PBEsol on HSE06 geometries predicts that a C self-interstitial (C<sub>i</sub>) in 4H-silicon carbide (P6<sub>3</sub>mc, No. 186) (4H polytype, charge +1, spin 1/2, about C1 symmetry, nucleus: C with 4 Si at 1.84 to 1.89 Å, 2.79 Å from the atom with the most spin) has an isotropic ¹³C hyperfine coupling constant of 19.3 MHz, an axial component b of the carbon-13 hyperfine tensor (A∥ = a + 2b) of 3.78 MHz and a local spin population from Voronoi analysis of 0.038 electrons.